Simulation summary

Q: What does r2SCAN+D3(BJ)-ATM give for SrCu3S2O2 (Amm2) (remark: doubtful: the cell and its end members may not have kept one structure)?
A: The mixing energy relative to SrCu3O4 and SrCu3S4 in the Cmmm structure is 154.7 meV atom⁻¹.